With r²SCAN, we obtain for cubic K$_3$TlF$_4$ (potassium thallium fluoride) (Pm-3m) a ΔE$_f$ of -2.65 eV/atom. With r²SCAN, we obtain for orthorhombic Tl$_2$GeClBr$_3$ (Immm) a ΔE$_f$ of -0.94 eV/atom. Calculations on tetragonal PtCu$_2$Al intermetallic (P4/mmm) with HSE (remark: doubtful: it includes the strain energy of another functional's geometry) yield a ΔE$_f$ of -0.55 eV/atom. Calculations on monoclinic Ba$_3$Sr$_2$CaF$_6$ (barium strontium calcium fluoride) (C2/m) with GGA-PBEsol yield a ΔE$_f$ of -2.89 eV/atom. Calculations on orthorhombic Ca$_2$Pd$_2$Zn intermetallic (Immm) with rev-vdW-DF2 (remark: doubtful: it includes the strain energy of another functional's geometry) yield a ΔE$_f$ of -0.68 eV/atom. Calculations on tetragonal Cu$_4$HgO$_5$ (copper mercury oxide) (I4/m) with r²SCAN yield a ΔE$_f$ of -0.44 eV/atom. With WC, we obtain for cubic MgTiRhGa intermetallic (F-43m) a ΔE$_f$ of -0.53 eV/atom. With PET-OMat-S (machine-learned potential), we obtain for MgPb2Zn2S5 (R3m) a ΔE$_f$ of -0.65 eV/atom. With HSE, we obtain for trigonal Nb$_6$C$_2$N (P312) a ΔE$_f$ of -0.80 eV/atom. Calculations on tetragonal ordered Mg$_{0.75}$Cd$_{0.125}$Zn$_{0.125}$O (P4/mmm) with r²SCAN yield a ΔE$_f$ of -2.51 eV/atom. Calculations on trigonal RbNaPdC$_2$ (rubidium sodium palladium carbide) (P3m1) with LDA yield a ΔE$_f$ of 0.15 eV/atom. Calculations on CaCo2SiP (I4mm) with optB88-vdW yield a ΔE$_f$ of -0.80 eV/atom. Calculations on hexagonal MoGeSi (P-62m) with vdW-DF3-opt1 yield a ΔE$_f$ of 0.13 eV/atom. Calculations on tetragonal ordered In$_{0.4}$Ga$_{0.2}$Al$_{0.4}$P (I-4m2) with LDA (remark: doubtful: it includes the strain energy of another functional's geometry) yield a ΔE$_f$ of -0.39 eV/atom. With GGA-PBEsol, we obtain for tetragonal W$_2$CuAl$_5$ intermetallic (P4/mmm) a ΔE$_f$ of -0.14 eV/atom. With vdW-DF2, we obtain for AlGa3O4 (P1) a ΔE$_f$ of -2.05 eV/atom. Calculations on tetragonal TiNi$_2$P$_2$ (titanium nickel phosphide) (I4/mmm) with optPBE-vdW yield a ΔE$_f$ of -0.63 eV/atom. Calculations on cubic Ca$_8$CoPt intermetallic (Fm-3m) with HSE yield a ΔE$_f$ of -0.07 eV/atom. With optB86b-vdW, we obtain for tetragonal ordered Sr$_{0.5}$Ca$_{0.5}$F$_2$ (I4$_1$/amd) (remark: doubtful: it includes the strain energy of another functional's geometry) a ΔE$_f$ of -4.11 eV/atom. Calculations on CsBrI2 (R-3m) with RPA@r²SCAN yield a ΔE$_f$ of -1.08 eV/atom. Calculations on rhombohedral Be$_3$MgSeTe$_3$ (R3m) with r²SCAN yield a ΔE$_f$ of -0.62 eV/atom. Calculations on hexagonal In$_2$As (indium arsenide) (P6$_3$/mmc) with GGA-PBEsol yield a ΔE$_f$ of 0.02 eV/atom. With vdW-DF3-opt2, we obtain for rhombohedral ordered Hg$_{0.4}$Zn$_{0.6}$S$_{0.4}$Te$_{0.6}$ (R3m) (remark: doubtful: it includes the strain energy of another functional's geometry) a ΔE$_f$ of -0.32 eV/atom. Calculations on ScAl2N3 (I-4m2) with GGA-PBEsol yield a ΔE$_f$ of -1.49 eV/atom. Calculations on MgHfIrAl (F-43m) with r²SCAN yield a ΔE$_f$ of -0.73 eV/atom. With HSE, we obtain for hexagonal MoCoP (molybdenum cobalt phosphide) (P-62m) (remark: doubtful: it includes the strain energy of another functional's geometry) a ΔE$_f$ of -0.48 eV/atom. Calculations on PtGaGe (F-43m) with GGA-PBEsol yield a ΔE$_f$ of -0.50 eV/atom. Calculations on trigonal GaAl$_2$P$_3$ (gallium aluminum phosphide) (P31m) with LDA (remark: doubtful: it includes the strain energy of another functional's geometry) yield a ΔE$_f$ of -0.53 eV/atom. With r²SCAN+rVV10, we obtain for PbGe2Si2 (R3m) a ΔE$_f$ of 0.24 eV/atom. Calculations on Ba3OS2 (P-3m1) with r²SCAN yield a ΔE$_f$ of -2.47 eV/atom. Calculations on MgPdCuGa (F-43m) with SCAN yield a ΔE$_f$ of -0.47 eV/atom. Calculations on rhombohedral ordered In$_{0.6}$Al$_{0.4}$P$_{0.2}$As$_{0.8}$ (R3m) with HSE yield a ΔE$_f$ of -0.44 eV/atom.